Simulation summary

Calculations on Zn4SSe3 (Amm2) with PBEsol yield a formation energy from the elements of -0.69 eV/atom.

Calculations on Sr2CoPt3Si4 (P-4m2) with PET-OMat-S (machine-learned potential) yield a formation energy from the elements of -0.80 eV/atom.

With RPA@r2SCAN, we obtain for Ba2PdS (R-3m) a formation energy from the elements of -1.46 eV/atom.

With vdW-DF, we obtain for Pd7Al (I4/mmm) (remark: doubtful: it includes the strain energy of another functional's geometry) a formation energy from the elements of -0.27 eV/atom.